Simulation summary

## Cd4Cu4S7Se (P3m1)
DFT (r2SCAN) results
lowest zone-centre optic mode frequency (negative when imaginary): 16.87 cm-1

## Zr4C2TeSe (#187)
MACE-MPA-0 (machine-learned potential) results
lowest zone-centre optic mode frequency (negative when imaginary): 79.74 cm-1

## TiSi3C4 (#115)
DFT (r2SCAN) results
lowest zone-centre optic mode frequency (negative when imaginary): 188.6 cm-1
mean high-frequency relative permittivity: 8.864
long-wavelength index of refraction (isotropic average): 2.977

## Zr2O (#164)
DFT (PBEsol) results
lowest zone-centre optic mode frequency (negative when imaginary): 109.3 cm-1